compound	symmetry	case	observed	method	theoretical band gap [eV]
tetragonal CsNaOsO$_{4}$	#82	-1% biaxial strain parallel to (100)	-	DSH	5.1
orthorhombic AlBNP	#26	+3% biaxial strain parallel to (001)	-	HSE12s	1.1
Ti3WAl2	P4/mmm	-	-	vdW-DF3-opt2	0.0
tetragonal BSi$_{2}$As	#122	-	-	evGW0@r2SCAN	0.7
tetragonal ordered Mg$_{0.75}$Zn$_{0.25}$O	#123	-	-	HSE12	5.0
trigonal Sn$_{3}$Ge$_{4}$C	#156	at p = 3 GPa	-	HISS	0.0
monoclinic SrO$_{2}$	#15	at p = 2.5 GPa	-	DD-RSH-CAM	7.5
NaLuBi2O6	R3	-	-	DFT-HSE06	1.9
15R-SiC	-	+0.8% uniaxial deformation along [11-20]	unstrained SiC (15R, R3m): band gap = 3.0 eV (indirect)	MGGAC	2.6
InAl3P3Sb	Pmm2	+3% biaxial strain in the (001) plane	-	DFT (LDA)	0.9
tetragonal Pb$_{2}$CuO$_{2}$F$_{2}$	#139	-	-	DFT-HSE06	0.0
TiNb3Al4	Pm	-	-	DFT-HSE06	0.0
tetragonal WGaAl$_{2}$	#139	-	-	DFT-PBEsol	0.0
trigonal In$_{3}$P$_{2}$N	#156	-	-	mTASK	0.0
tetragonal Ru$_{2}$Al$_{3}$	#139	+1% uniaxial deformation along [100]	-	DFT-HSE06	0.0
Pd4CuGaAs	P4/mmm	-	-	HISS+SOC	0.0